Crystal	System	Method	Remark	²⁷Al quadrupolar coupling constant [MHz]
corundum (Al₂O₃)	oxygen self-interstitial (Oᵢ), charge +2, spin 1, about C1 symmetry, nucleus: Al with 6 O at 1.77 to 1.94 Å, 1.87 Å from the atom with the most spin	r2SCAN on HSE06 geometries	a lower, rearranged state exists; the ground state is unsure; the sign means little, as η is near 1	4.81